Calculated properties

Task: estimate the DD-r2SCAN result for the vacancy-hydrogen pair (V_Ge–H_i) in zinc-blende Si0.5Ge0.5 (F-43m) (ordered-alloy cell, N↑ − N↓ equivalent to 0 μB with defect charge -1 and 1 μB with defect charge -2) (remark: the same atoms are lower as another defect; the spin is unsure; such barriers missed their lab check, and real ones can be far lower).
Answer: classical activation energy for electron capture at charge -1, from the CC diagram 0.00 eV, electron capture barrier from Marcus theory (initial charge state -1) 0.00 eV and activation barrier for capture of a hole at charge -2, Marcus model 0.92 eV